Calculated properties

Within HISS, an O vacancy with added F near the interface of amorphous Al2O3 on β-Ga2O3(-201) (3.1 Å into the amorphous Al2O3 from interface 1) (remark: one site in one model; shallow levels aren't counted) is found to have a stable charge across the gap of β-Ga2O3 of 1 e.